Q: What does DFT-HSE06 give for O_i near the amorphous SiO2/amorphous InGaZnO4 interface, model 2 (within the a-InGaZnO4 film, 1.1 Å away from interface no. 2, (2 In, 1 Zn)-coordinated at net charge +2, (2 In, 1 Zn)-coordinated at net charge -2) (remark: one site in one model; a metastable level; the glass itself may hold the carrier; the defect moves or rebonds away from this site; not converged with the cell's size; this method missed its lab check)?
A: The thermodynamic charge-state transition energy (0/-1) measured from the valence band top of amorphous InGaZnO4 is 2.26 eV, the trap level (0/-1) below EC of a-InGaZnO4 is 0.36 eV, the thermodynamic charge-state transition energy (0/-1) measured from the valence band top of amorphous SiO2 is 3.00 eV and the trap level (0/-1) below EC of a-SiO2 is 4.47 eV.

Q: What does HISS give for defect complex of an oxygen vacancy and an added chlorine atom near the a-Al2O3/a-InGaZnO4 heterointerface (within non-crystalline InGaZnO4, 6.4 Å from interface no. 1) (remark: one site in one model; a metastable level in HSE06; includes a wider rearrangement of the stack; the same calculation in HSE06 missed its lab check)?
A: The thermodynamic charge-state transition energy (+3/+2) measured from the valence band top of amorphous InGaZnO4 is 1.49 eV and the thermodynamic charge-state transition energy (+2/+1) measured from the valence band top of amorphous InGaZnO4 is 1.35 eV.